At the HSE06 level, the V_O⁰ defect (site 2 of 8) in CaLa3Ti4O12 [No. 6] (pure-element reservoirs, 40-atom supercell) (remark: doubtful: it includes the strain energy of another functional's geometry) shows a formation energy of 6.24 eV.

At the r2SCAN level, a neutral As-on-Ga antisite (next to 4 As) in Ga5NAs4 [Imm2] (30-atom cell, from the pure elements) shows a formation energy of 2.36 eV.

At the vdW-DF2 level, the V_Ba⁰ defect in Ba2SrPd4Sn3 [No. 115] (pure-element reservoirs, 30-atom supercell) (remark: doubtful: it includes the strain energy of another functional's geometry) shows a formation energy of 1.62 eV.

According to PET-MAD-S 1.6 (machine-learned potential), a neutral Te vacancy (site 1 of 5) in Cd4Hg2SeTe5 [P3m1] (36-atom cell, from the pure elements) has a formation energy of 1.55 eV.